Simulation summary

| formula | case | functional | remark | formation energy relative to Al(s), CH4(g), H2O(g), NH3(g), HI(g) and H2(g) [eV] |
|---|---|---|---|---|
| Al(dmap)I adsorbed on Al/Cu-terminated θ-CuAl2(101) | dmap: 1-dimethylamino-2-propoxide | optB88-vdW//rev-vdW-DF2 | the same calculation in rev-vdW-DF2 missed its lab check | -0.03 |